* AgBiCr4O14 (#79): DFT-PBE density 4.03 g/cm³, cohesive energy per atom 4.83 eV/atom
* ZrMnRh2 (Fm-3m): DFT (r2SCAN) elastic shear modulus 67 GPa, Young's modulus (Y) 178 GPa
* FePtSb4 (#10): DFT (r2SCAN) E_f -0.22 eV/atom
* SrRh (#63): DFT-PBE density 5.63 g/cm³, formation energy with respect to competing phases 9 meV atom⁻¹, cohesive energy per atom 3.88 eV/atom, total density of states (TDOS) at EF 0.76 per eV per atom
* Cu2MgS2 (P-3m1): DD-r2SCANH with spin-orbit coupling theoretical band gap 2.26 eV
* TaCrP (#62): DFT (r2SCAN) E_f -0.69 eV/atom
* potassium tetrafluoroargentate(III) (#140): DFT (r2SCAN) density 3.75 g/cm³, cohesive energy per atom 3.13 eV/atom; vs lab value: density = 3.81 g/cm³ (KBrF4 type, powder, X-ray density)
* TlBSe3 (Cc): r2SCAN+rVV10 density 6.25 g/cm³, formation energy with respect to competing phases -2 meV atom⁻¹, cohesive energy per atom 3.64 eV/atom
* LiCo(CN2)2 (Pnnm): hybrid DFT (HSE06) theoretical direct band gap 3.10 eV
* potassium amide (#11): DFT (r2SCAN) E_f -0.42 eV/atom; vs lab value: formation enthalpy = -28.25 kcal/mol (298 K)
* Zr5Si2O4S4 (I4/mmm): DFT-PBE incompressibility 154 GPa
* Ba3Sr4O7 (#71): DFT (r2SCAN) E_f -2.85 eV/atom
* Na2ReBr6 (R-3): r2SCAN+rVV10 density 4.63 g/cm³, formation energy with respect to competing phases -19 meV atom⁻¹, cohesive energy per atom 3.17 eV/atom
* TiBeB (#194): DFT (r2SCAN) incompressibility 185 GPa
* Ba2NiCoO5 (#109): DFT (r2SCAN) magnetic moment 0.00 μ_B/atom
* KLi2TaO4 (#40): hybrid DFT (HSE06) theoretical band gap 5.95 eV